First-principles data

formula & space group & system & functional & remark & dislocation binding energy with the Fermi level at the middle of the band gap, positive if attractive, defect charge +2 in the bulk and +1 at the dislocation core [eV] \\
\hline
SiC (silicon carbide) & F4̄3m & C vacancy at the C-core 30° Shockley partial, Burgers vector 1/6⟨112⟩, line along ⟨110⟩, glide plane (111), core structure: glide set, with its core atoms paired along the line, one defect per 12.3 Å of line & dielectric-dependent r²SCAN hybrid on r²SCAN geometries & the same calculation in r2SCAN missed its lab check in Si & 2.72 \\